{"formula": "wurtzite SiC", "case": "(11-20) biaxial strain, ε = +1%", "xc": "GW (G₀W₀@PBE)", "computed minimum direct energy gap [eV]": 4.896, "expt.": "unstrained SiC (cubic, F-43m): smallest direct gap = 6.0 eV (300 K)"}